Simulation summary

With LAK on r2SCAN geometries, we obtain for a Zn atom (bonded to 5 O at 1.92 to 2.50 Å) in amorphous Ga-Zn mixed oxide with a molar Ga-to-Zn ratio of 1:5 (defect-free, melt-quenched sample 7) (remark: such values missed their lab check; a learned potential made the glass) a quadrupole coupling C_Q of ⁶⁷Zn of 22.1 MHz. With transition-state theory on RPBE//r2SCAN+rVV10, we obtain for the reaction O-Sb(NMe2)2* + H2O + H2O → O-Sb(NMe2)(OH)* + HNMe2 + H2O (co-reactant's ligand exchange; following O-H* + Sb(NMe2)3 → O-Sb(NMe2)2* + HNMe2; the grafted Sb is bonded to one O of the surface) on α-cristobalite SiO₂(101) terminated by 4.9 non-geminal single silanol groups per nm² (A = 1.63 nm² per surface cell) (remark: r2SCAN+rVV10 missed its lab check on barriers) a log10 of the rate constant of crossing the barrier in s⁻¹ (from the adsorbed state, 100 °C) of 4.5, a log10 of the rate constant of crossing the barrier in s⁻¹ (from the adsorbed state, 200 °C) of 6.0, a log10 of the rate constant of crossing the barrier in s⁻¹ (from the adsorbed state, 300 °C) of 6.9 and a log10 of the rate constant of crossing the barrier in s⁻¹ (from the adsorbed state, 400 °C) of 7.6. Calculations on Fe5 cluster adsorbed on monolayer MoSe₂ (lowest-energy structure found, unreacted with the surface) with PBEsol (remark: the same calculation in r2SCAN+rVV10 missed its lab check; rests on an intact structure that is metastable against reacting with the surface; the flat form isn't level) yield an energy to detach one atom as an isolated adatom of 1.06 eV and an energy to split into adsorbed clusters of 3 and 2 atoms of 2.74 eV. Calculations on the reaction [Zr(C₃H₃O₄)(OH)(H₂O)₄]²⁺ ⇌ [Zr(C₃H₂O₄)(OH)(H₂O)₄]⁺ + H⁺ in aqueous solution (ligand, in any protonation state: malonate) with r2SCAN-D4/SMD//B3LYP-D4 with 12 explicit outer waters (remark: the same calculation in ωB97M-V/SMD missed its lab check; the method's mean absolute error on like measurements is 2.6 log units) yield a pKa at 25 °C of -1.9. Calculations on an O atom (bonded to 3 In; to 4 In without the defect; 2.36 Å from the defect) at an O vacancy holding one H (charge +1; as H on metal; the missing O was bonded to 3 In; nearest metals In at 1.9 Å, In at 2.1 Å, In at 2.3 Å, In at 3.1 Å and Ga at 3.3 Å) in amorphous oxide with a metal composition of In:Ga:Zn = 2:1:1 with HSE06 on r2SCAN geometries (remark: such values missed their lab check; a learned potential made the glass) yield a quadrupole coupling C_Q of ¹⁷O of 6.04 MHz. Calculations on a C atom (bonded to 3 H, and to 2 Mo of the surface) of intact adsorbed AlHMe2 on clean Mo(110) (surface coverage 0.89 nm⁻²) with r2SCAN on r2SCAN+rVV10 geometries (remark: partly dissociated, with a bond stretched by over 18%; at best metastable, as a reacted form is lower) yield a Bader charge of C (ground state) of -0.59 e, a Bader charge of C (with the core hole, counting its charge) of -1.26 e and an adsorbate's gain of Bader electrons with the core hole (which overstates the charge transfer) of 0.59. With r2SCAN on HSE06 geometries, we obtain for Si on Zr's site next to Si on Zr's site in monoclinic ZrO2 (P21/c) (charge -1, spin 1/2, about C1 symmetry, nucleus: Si with 4 O at 1.64 to 1.67 Å, part of the defect, 5.87 Å from the atom with the most spin) (remark: this charge is never the stable one) a net spin on the atom (in its Voronoi cell) of 0.000 electrons. With r2SCAN+rVV10, we obtain for CoCp(CO)2 adsorbed on a free monolayer of WSe2 (not dissociated, surface concentration 0.66E14 cm-2) a net Bader charge on the adsorbate of -0.01 e and a vacuum level shift on adsorption of -0.37 eV. Calculations on a surface Co atom (bonded to 9 Co, and to C and Al of the adsorbate; 0.1 Å above the adsorbate-free surface's top heavy atom) beside intact adsorbed AlEt3 on clean Co(0001) (surface coverage 1.19 nm⁻²) with r2SCAN on r2SCAN+rVV10 geometries (remark: partly dissociated, with a bond stretched by over 18%; at best metastable, as a reacted form is lower) yield a Bader charge of Co (ground state) of -0.21 e, a Bader charge of Co (with the core hole, counting its charge) of -0.21 e, a local spin moment of Co (ground state) of 1.52 μB and a local spin moment of Co (with the core hole) of 0.36 μB. With r2SCAN ΔSCF on r2SCAN+rVV10 geometries, we obtain for an F atom (in F4Mo; bonded to Mo; F-Mo 1.86 Å) of reacted MoF6 (split into F4Mo (on Hf and O) and 2 × F (on Hf)) on pristine monoclinic HfO₂(001) (surface coverage 0.95 nm⁻²) (remark: not checked against measurements; the surface is metastable, as it has a lower form; other products may be lower) a core-level F 1s binding-energy shift (relative to F bonded to Mo in gaseous MoF6) of -2.44 eV, an initial-state part of the F 1s shift (relative to F bonded to Mo in gaseous MoF6) of -0.97 eV and a final-state (screening) part of the F 1s shift (relative to F bonded to Mo in gaseous MoF6) of -1.47 eV. Calculations on the aqueous cleavage of the Si-O bond of Si(CH3)2(OH)-OH (a cluster model of a low-k organosilicate) by water (3 further explicit waters, in pure water, associative path) with r2SCAN-D4/SMD//B3LYP-D4 (remark: this method missed its lab check) yield a Gibbs energy of the product complex relative to the separated reactants (25 °C) of 7.2 kJ/mol. With B2GP-PLYP-D3(BJ)//ωB97X-D3(BJ), we obtain for the formation of the CO⁺/Fe(CO)₃(N₂)⁻ ion pair in electron collisions with free Fe(CO)₄(N₂) molecules (remark: not checked against measurements; the double hybrid and the other functionals disagree; spin-contaminated) a thermochemical threshold energy at 0 K of 15.64 eV. Calculations on Ruᵢ in corundum (alumina) (charge +3, spin 1/2, about C1 symmetry, nucleus: Al with 6 O at 1.85 to 1.92 Å and 1 Ru at 2.26 Å, part of the defect, 2.26 Å from the atom with the most spin) with DD-PBE0 on HSE06 geometries yield a quadrupole coupling eQVzz/h of ²⁷Al of -4.31 MHz and a net spin on the atom (in its Voronoi cell) of -0.002 electrons. With HSE06, we obtain for interstitial Li near the interface of HfO2/SiO2 on Si(001) (model 2) (2.3 Å into the amorphous SiO2 from interface 3, the second interface of SiO2 with HfO2, bonded to 2 O at charge +1) (remark: one site in one model) a net spin moment (charge state +1) of 0.00 μB, a length of the Li atom's shortest bond, to O (charge state +1) of 1.897 Å and an intrinsic atomic orbital (IAO) charge of the Li atom (charge state +1) of 0.86 e. With PBEsol, we obtain for orthorhombic antipolar HfO₂ (space group No. 61, Pbca) containing sodium on 6.25% of its cation sites and charge-balancing oxygen vacancies on 4.69% of its O sites (no applied stress, one SQS realization with cell contents Hf₃₀Na₂O₆₁) (remark: not checked against measurements) a shortest edge of the pseudocubic cell of 4.989 Å, a middle edge of the pseudocubic cell of 5.096 Å and a longest edge of the pseudocubic cell of 5.212 Å. With rev-vdW-DF2, we obtain for the band of the antisymmetric N-H stretch of NH2 bonded to Hf (the higher in wavenumber of 2 such; one mode per cell) at the reacting site after the step N-HfCl2(NH2)* + NH3 → N-HfCl(NH2)2* + HCl (earlier: HfCl4 binds at N-H and loses Cl as HCl, then NH3 replaces the grafted group's Cl with NH2, releasing HCl) on (0001) surface of β-Si₃N₄ bearing 6.0 NH₂ and 6.0 NH per square nanometer (in-plane cell area of 1.5 nm²) (remark: such values missed their lab check in r2SCAN+rVV10; the product may have lower forms) a harmonic wavenumber of 3476 cm-1. With DD-r2SCAN + one-dimensional multiphonon theory with HSE06 coupling, we obtain for the Vac_Zn–In_Zn center in wurtzite zinc oxide (spin magnetic moments of 2 and 1 μB in charge states +1 and 0, respectively) (remark: from an extrapolated curve; other routes probably dominate; such values missed their lab check badly, and real capture can be far faster) a direct multiphonon capture cross-section at 300 K (electron capture at charge +1) of 6.3e-21 cm². With LAK on r2SCAN geometries, we obtain for BP (F-43m) with a substitutional selenium concentration of 2.7×10²¹ cm⁻³ (6.25% of the phosphorus sublattice) (non-SOC calculation, ordered array of neutral impurities, host at its undoped r2SCAN lattice constants) (remark: the same calculation in HSE06 missed its lab check) an optical effective mass (undoped host with as many electrons in rigid bands) of 0.452 m_e and a unscreened plasma energy (undoped host with as many electrons in rigid bands) of 2.86 eV. With r2SCAN on r2SCAN+rVV10 geometries, we obtain for a surface Ti atom (bonded to 9 Ti, and to 2 Cl of the adsorbate; 0.1 Å above the adsorbate-free surface's top heavy atom; one of 2 alike) beside the adsorbed product of the step MoCl5 → MoCl4* + Cl* on clean Ti(0001) (surface coverage 0.84 nm⁻²) (remark: the product may have lower forms) a Bader charge of Ti (ground state) of 0.51 e and a Bader charge of Ti (with the core hole, counting its charge) of -0.14 e. Calculations on the reaction CO* → C* + O* on Al/Cu-terminated η2-CuAl(001) (axes b < c < a) with rev-vdW-DF2 (remark: the surface itself rearranges) yield a C-O distance in the transition state (breaking bond) of 2.03 Å, a magnitude of the transition state's imaginary frequency (rigid slab) of 268 cm-1, a net Bader charge on the adsorbate in the transition state of -2.88 e and a zero-point correction to the forward barrier of -0.04 eV. With rev-vdW-DF2//r2SCAN+rVV10, we obtain for the etch step *RuF3 + *F → RuF4(g) (the Ru is an adatom, and takes F from the terrace) on Ru(10-10) bearing 1.1 terrace F per nm² (surface area of 0.92 nm² per cell) (remark: not checked against measurements; its electronic state is in doubt; r2SCAN+rVV10's magnetism here may be an artefact; the initial surface has a lower form) a reaction energy (to the adsorbed products, before desorption) of -0.24 eV and a reaction energy (to the adsorbed product in its lowest form found) of -0.39 eV. Calculations on an O atom (bonded to 1 In and 3 Zn at 1.92 to 2.43 Å) in amorphous In-Zn mixed oxide with a molar In-to-Zn ratio of 1:3 (defect-free, melt-quenched sample 6) with LAK on r2SCAN geometries (remark: such values missed their lab check; a learned potential made the glass) yield a quadrupole coupling C_Q of ¹⁷O of 3.10 MHz. With r²SCAN, we obtain for Fe diffusing by the vacancy mechanism in ditungsten carbide (W₂C) (P-31m) (replacing tungsten, with a tungsten-site vacancy as its partner) (remark: not checked against measurements; activation energies built on it missed their lab check) a migration barrier (along [001]) of 2.65 eV, a upper bound on the migration barrier (in all three dimensions) of 2.77 eV and a top of the highest hop in which the guest moves (above the lowest guest-vacancy pair) of 1.47 eV. With rev-vdW-DF2, we obtain for SiH₃CH₃ adsorbed on a Ni/Si-terminated NiSi(111) slab already carrying 1.9 dmap per nm² (1.54 nm² cell, dmap: 1-dimethylamino-2-propoxide) (remark: this method missed its lab check on clean surfaces; an adsorbed state may be short-lived; the layer has a lower arrangement that the search missed) an adsorption energy (negative if bound) of -0.30 eV.